Simulation summary

Within GGA-PBEsol, C2Nb3Ti [Cm, No. 8] (remark: doubtful) is found to have a density of electronic states g(E) within roughly 0.2 eV on either side of the Fermi level of 0.346 states/eV per atom. RuNiGe4 [R-3m] was studied in SCAN, where its density of electronic states g(E) within roughly 0.2 eV on either side of the Fermi level equals 0.453 states/eV per atom. Within AM05, SnGe [P3m1] (+2.4% biaxial strain in the (0001) plane) is found to have a density of electronic states g(E) within roughly 0.2 eV on either side of the Fermi level of 0.086 states/eV per atom. Within DFT-LDA, AlGaSb2 [Cm, No. 8] is found to have a density of electronic states g(E) within roughly 0.2 eV on either side of the Fermi level of 0.409 states/eV per atom. Within GGA-PBE, half-Heusler HoNiSb is found to have a density of electronic states g(E) within roughly 0.2 eV on either side of the Fermi level of 5.766 states/eV per atom, a ⟨vF⟩ of 0.275 10⁵ m/s, a spin polarization ratio near the Fermi energy of -97.28 % and a largest atomic spin magnetic moment of 3.707 μ_B. Si4TaTi3 [Pmmm, No. 47] was studied in WC, where its density of electronic states g(E) within roughly 0.2 eV on either side of the Fermi level equals 0.597 states/eV per atom. CrF5Ga [Immm, No. 71] (+4.5% biaxial strain in the (010) plane, other dimensions held) was studied in GGA-PBEsol, where its density of electronic states g(E) within roughly 0.2 eV on either side of the Fermi level equals 0.198 states/eV per atom, its spin polarization ratio near the Fermi energy equals 100 %, its largest atomic spin magnetic moment equals 3.690 μ_B and its average in-plane stress (tensile positive) equals 10.91 GPa. TiSnSe4 [P2/m] (-3% biaxial strain in the (100) plane, other dimensions held) was studied in PBE+D3(BJ), where its density of electronic states g(E) within roughly 0.2 eV on either side of the Fermi level equals 0.263 states/eV per atom, its ΔE vs. the undeformed cell equals 19.19 meV/atom and its average in-plane stress (tensile positive) equals -4.481 GPa. TaNbSi2 [R-3m] (at 4 GPa) was studied in GGA-PBEsol, where its density of electronic states g(E) within roughly 0.2 eV on either side of the Fermi level equals 0.625 states/eV per atom and its ⟨vF⟩ equals 5.081 10⁵ m/s. Within PBE+D3(BJ), GeHg2O5Sn [P3m1, No. 156] (at 4.5 GPa) is found to have a density of electronic states g(E) within roughly 0.2 eV on either side of the Fermi level of 0.191 states/eV per atom. Within DFT-LDA, CoCu2 [I4/mmm, No. 139] is found to have a density of electronic states g(E) within roughly 0.2 eV on either side of the Fermi level of 0.907 states/eV per atom, a ⟨vF⟩ of 3.306 10⁵ m/s, a spin polarization ratio near the Fermi energy of -63.17 % and a largest atomic spin magnetic moment of 1.572 μ_B. BiInPd4 [P-6m2, No. 187] was studied in GGA-PBEsol, where its density of electronic states g(E) within roughly 0.2 eV on either side of the Fermi level equals 0.516 states/eV per atom.